Within r²SCAN, an O atom (bonded to 1 In and 2 Ga; 3.28 Å from the defect) at an O vacancy holding one H (charge -1; as H on metal; the missing O was bonded to 3 Ga; nearest metals Ga at 1.6 Å, Ga at 2.1 Å, Ga at 2.9 Å, In at 3.1 Å and In at 3.4 Å) in non-crystalline In-Ga oxide of metal composition In:Ga = 1:2 (remark: such values missed their lab check; a learned potential made the glass; metals trap two of the electrons, and in HSE06 such forms are almost never as stable as charge +1; includes a lasting rearrangement of the glass) is found to have a C_Q(¹⁷O) of 4.11 MHz and an EFG tensor asymmetry of 0.31.
Within r2SCAN+rVV10//rev-vdW-DF2, (CH3)2NNH2 on (0001)-oriented ruthenium with a preadsorbed MeCp density of 1.9 × 10¹⁴ cm⁻² (1.59 nm² surface supercell) (remark: the same calculation in rev-vdW-DF2 missed its lab check on clean surfaces) is found to have an adsorption energy, with more negative values meaning stronger binding of -1.49 eV.